gaseous HfBr(NMe2)3 (name: bromotris(dimethylamido)hafnium) was studied in binary-encounter-Bethe (BEB) theory on Hartree-Fock orbitals with an ωB97M-V threshold (remark: not checked against measurements; Hartree-Fock's electronic state may differ from DFT's), where its total electron-impact ionization cross section at 10 eV equals 1.06 Å², its total electron-impact ionization cross section at 12 eV equals 2.52 Å², its total electron-impact ionization cross section at 15 eV equals 5.69 Å², its total electron-impact ionization cross section at 20 eV equals 12.4 Å², its total electron-impact ionization cross section at 30 eV equals 22.1 Å² and its total electron-impact ionization cross section at 50 eV equals 30.1 Å².
the gas-phase reaction TiCl3(OEt) → TiCl2(OEt) + Cl was studied in r²SCAN-D4//PBE0-D3(BJ), where its DH_298 (bond dissociation enthalpy) equals 418.2 kJ mol⁻¹.